Formula & Space group & System & Functional & Remark & Equilibrium activation energy of diffusion by N vacancies, from its most stable site (Ti-rich) [eV] & Equilibrium activation energy of diffusion by N vacancies, from its most stable site (N-rich) [eV] \\
\hline
TiN & Fm$\bar{3}$m & Pt solute, rich limits set by the pure elements or spontaneous vacancies, ignoring other compounds & PBEsol on r2SCAN geometries & the same calculation in r2SCAN missed its lab check & 3.41 & 8.84 \\